Calculated properties

Si(100)-(2×1), with one H on each dimer atom, band of the bend of CH bonded to two C and Hf (mixed with the C-C stretch of CH bonded to two C and Hf; the 4th highest in wavenumber of 6 such; 2 modes per cell) at the reacting site after the step Si-H* + HfCp(NMe2)3 → Si-Hf(C5H5)(NMe2)2* + HNMe2, 1.2 nm² cell / r2SCAN+rVV10 (remark: not checked against measurements; this method's intensities are noisy on Si and Ge, and weak ones by twofold or more; the product may have lower forms) / infrared intensity I⊥ (per cell, field perpendicular to the surface plane): 8.1 km/mol
α-cristobalite SiO2(101) surface with 4.9 single silanol groups per nm², band of the antisymmetric C-H stretch of CH2 bonded to C and Si (mixed with the antisymmetric C-H stretch of CH2 bonded to two C; one mode per cell) at the reacting site after the step O-H* + Si(nPr)Cl3 → O-Si(nPr)Cl2* + HCl, 1.6 nm² cell / r2SCAN+rVV10 (remark: not checked against measurements; the product may have lower forms) / infrared intensity I⊥ (per cell, field perpendicular to the surface plane): 0.5 km/mol